Simulation summary

r²SCAN predicts that ZrRhPdPt (Pmmm, orthorhombic) has an unscreened plasma frequency of 4.26 eV, an rms Fermi velocity ⟨v_F²⟩^(1/2) of 3.56 ×10⁵ m/s, a figure of merit ρ_0λ of 11.1 ×10⁻¹⁶ Ω m², a plasma frequency along the direction where it is lowest of 4.16 eV, a maximum plasma energy ħω_p of 4.44 eV and a ρ × λ (best axis) of 9.23 ×10⁻¹⁶ Ω m².
r²SCAN gives CaY2Cu2AgIn3 (Amm2, orthorhombic) a mean Bader effective charge Q_B of Ca of 1.35 e, a mean Bader effective charge Q_B of Y of 1.61 e, a mean Bader effective charge Q_B of Cu of -1.12 e, a mean Bader effective charge Q_B of Ag of -0.88 e and a mean Bader effective charge Q_B of In of -0.48 e.